In on P's site near the interface of Al2O3 on In-terminated InP(001) (4.7 Å into the InP from interface 2, the lower cation-terminated (001) face of InP against Al2O3, at a site bonded to 4 In) was studied in TASK (remark: one site in one model; the same calculation in HSE06 missed its lab check), where its +2/0 trap level above the InP valence band edge equals 0.30 eV, its 0/-1 trap level above the InP valence band edge equals 0.90 eV and its -1/-2 trap level above the InP valence band edge equals 1.39 eV. Within HSE06 hybrid DFT, an interstitial H atom near the interface of In₀.₅Ga₀.₅As strained in-plane to InP(001) (1.1 Å deep on the InP side of interface 1, q = +1 bonds to 1 P, q = -1 bonds to 2 In) (remark: one site in one model; one charge is only metastable; its depth differs with its charge; this method missed its lab check) is found to have a +1/-1 trap level above the InP valence band edge of 1.27 eV and a distance below the InP CBM of the Fermi level at which charge states +1 and -1 have equal formation energy of 0.05 eV.